Computed values

formula, case, method, remark, CBM depth below vacuum [eV]
PbSe, "freestanding sheet, +2.4% biaxial strain in its plane", PBE, -, 3.4
WTiMoS₆, "freestanding sheet, -1% uniaxial strain in its plane, at right angles to a shortest lattice vector", PW91, -, 5.8
PtSSe, freestanding sheet, r2SCAN, doubtful, 4.8
GeSb₂Te₄, freestanding sheet, HSE06@PBE, doubtful, 4.0
SnBiSbTe4, sheet, r2SCAN, doubtful, 4.3
GeSe, freestanding sheet, HSE06+D3(BJ), doubtful, 3.6
Sb2SeTe2, sheet, LDA, -, 4.5
GeBi₂Se₂Te₂, "freestanding sheet, +2% uniaxial strain in its plane, at right angles to a shortest lattice vector", r2SCAN, doubtful, 4.6